Calculated properties

Nb6AlAu [Pm-3]; PBE (remark: doubtful: it includes the strain energy of another functional's geometry); E_mix (ref. Nb3Au and Nb3Al, both Pm-3n) -3.521 meV per atom